Simulation summary

Tl2Ag2HfTe4 [P42/mcm], compare: mixture by DFT (LDA) => DFT-LDA bandgap E_g 0.23 eV